Computed values

LDA run on tetragonal GaZn (P4/mmm, no. 123), keeping the AgZn lattice finished: N(E) within ~0.2 eV of E_F = 0.318 states/eV per atom, Fermi velocity averaged over the Fermi surface = 16.22 10⁵ m/s
PBE run on tetragonal Y2CoO4 (I4/mmm, no. 139), P = 4 GPa finished: N(E) within ~0.2 eV of E_F = 0.364 states/eV per atom, near-E_F spin polarization = -65.77 %, largest on-site spin moment = 1.562 Bohr magnetons